Simulation summary

MoRh2Cu (I4/mmm) by optB86b-vdW -> density of states within about 0.2 eV of the Fermi level 0.586 states/eV per atom, mean Fermi velocity 4.730 10⁵ m/s
Pt3Se4Te2 (P3m1), [11-20] axis strained uniaxially by +1.6% by HSEsol -> density of states within about 0.2 eV of the Fermi level 0.235 states/eV per atom